DFT results

## PbAgNi₂ in P4/mmm
LDA results
remark: doubtful: it includes the strain energy of another functional's geometry
formation energy: 0.2 eV per atom

## In3AlN3Sb in P3m1
HSE06 results
remark: doubtful: it includes the strain energy of another functional's geometry
formation energy: -0.2 eV per atom

## TaMo₂TiS₈ in P6̄m2
HSE06 results
remark: doubtful: it includes the strain energy of another functional's geometry
formation energy: -1.1 eV per atom

## Ni₂ScSb in Fm3̄m
SevenNet-0 (machine-learned potential) results
formation energy: -0.6 eV per atom